Q: What does HSE give for ordered Cd₀.₈Hg₀.₂S (R3m) (at 8 GPa)?
A: The lattice parameter a is 4.025 angstrom, the cell length c is 49.20 angstrom, the theoretical density is 5.849 g/cm3, the mean NN distance is 2.462 angstrom and the average of the 4 shortest interatomic distances from the S site is 2.463 angstrom.
When Cd0.8Hg0.2S (phase not stated) at ambient pressure is measured, the density is 5.492 g/cm³ (orthorhombic, calculated from X-ray cell).

Task: estimate the r²SCAN result for HfSn2 (Cmcm) (-2.25% biaxial strain in the (001) plane).
Answer: lattice parameter a 4.038 angstrom, lattice parameter b 15.35 angstrom, cell length c 4.293 angstrom, theoretical density 10.38 g/cm3, mean NN distance 2.969 angstrom and smallest first-neighbour distance of tin 2.947 angstrom

Task: estimate the HSE result for BeHgZn₂S₄ (I-42m).
Answer: lattice parameter a 5.445 angstrom, cell length c 10.54 angstrom, theoretical density 4.979 g/cm3 and mean NN distance 2.230 angstrom

Q: What does r²SCAN give for B₃As₂Sb (I-4m2)?
A: The lattice parameter a is 3.495 angstrom, the cell length c is 14.88 angstrom, the theoretical density is 5.558 g/cm3, the mean NN distance is 2.121 angstrom, the smallest first-neighbour distance of arsenic is 2.098 angstrom and the maximum distance from As to its first-shell neighbors is 2.108 angstrom.

Task: estimate the r²SCAN result for VRh (Cmmm) (+3% biaxial strain in the (100) plane).
Answer: lattice parameter a 5.587 angstrom, lattice parameter b 6.893 angstrom, cell length c 2.872 angstrom, theoretical density 9.241 g/cm3, mean NN distance 2.485 angstrom and smallest first-neighbour distance of vanadium 2.321 angstrom

Q: What does GGA-PBEsol give for CaScZn₄ (Pmmm)?
A: The lattice parameter a is 3.273 angstrom, the lattice parameter b is 4.378 angstrom, the cell length c is 7.645 angstrom, the theoretical density is 5.253 g/cm3 and the mean NN distance is 2.654 angstrom.

Q: What does r²SCAN give for Zr₂GaSb₃ (P-4m2)?
A: The lattice parameter a is 3.933 angstrom, the cell length c is 8.769 angstrom, the theoretical density is 7.559 g/cm3 and the mean NN distance is 2.916 angstrom.

Task: estimate the r²SCAN result for ordered ZnS₀.₂Te₀.₈ (Imm2).
Answer: lattice parameter a 4.228 angstrom, lattice parameter b 21.16 angstrom, cell length c 5.939 angstrom, theoretical density 5.433 g/cm3 and mean NN distance 2.526 angstrom

Task: estimate the r²SCAN result for Zr₂Au (I4/mcm).
Answer: lattice parameter a 6.797 angstrom, cell length c 5.508 angstrom, theoretical density 9.904 g/cm3 and mean NN distance 2.864 angstrom

Q: What does r²SCAN give for CsBiS₂ (R3m)?
A: The lattice parameter a is 4.174 angstrom, the cell length c is 24.49 angstrom, the theoretical density is 5.474 g/cm3 and the mean NN distance is 3.016 angstrom.

Q: What does r²SCAN give for B₃NP₂ (Imm2) (+2.4% uniaxial strain along [001])?
A: The lattice parameter a is 2.998 angstrom, the lattice parameter b is 8.995 angstrom, the cell length c is 4.346 angstrom, the theoretical density is 3.071 g/cm3, the mean NN distance is 1.732 angstrom and the smallest first-neighbour distance of phosphorus is 1.935 angstrom.

Q: What does r²SCAN give for CaPdAg₄ (F-43m) (+0.5% biaxial strain in the (111) plane)?
A: The lattice parameter a is 7.738 angstrom, the theoretical density is 8.285 g/cm3, the mean NN distance is 2.877 angstrom, the smallest first-neighbour distance of calcium is 3.204 angstrom, the maximum distance from Ca to its first-shell neighbors is 3.357 angstrom and the out-of-plane strain normal to (111) is -0.453 %.

Q: What does r²SCAN give for ordered Hf₀.₅Zr₀.₅Mo₂ (F-43m)?
A: The lattice parameter a is 7.569 angstrom, the theoretical density is 10.01 g/cm3 and the mean NN distance is 2.830 angstrom.

Task: estimate the HSE result for CaSn₂Se₃ (P-3m1).
Answer: lattice parameter a 4.251 angstrom, cell length c 10.47 angstrom, theoretical density 5.212 g/cm3 and mean NN distance 2.999 angstrom

Q: What does r²SCAN give for Ti₃NbPd₂ (P4/mmm)?
A: The lattice parameter a is 3.228 angstrom, the cell length c is 9.291 angstrom, the theoretical density is 7.705 g/cm3, the mean NN distance is 2.734 angstrom and the Pd–neighbour distance averaged over the 14 closest atoms is 2.934 angstrom.

Q: What does r²SCAN give for CrB-type NiB?
A: The lattice parameter a is 2.920 angstrom, the lattice parameter b is 7.307 angstrom, the cell length c is 2.962 angstrom, the theoretical density is 7.306 g/cm3, the mean NN distance is 1.934 angstrom and the smallest first-neighbour distance of boron is 1.783 angstrom.
In the lab, NiB (Cmcm) shows a = 2.93 Å (oC8, on the paper's own axes) and a density of 7.17 g/cm³ (orthorhombic, theoretical density).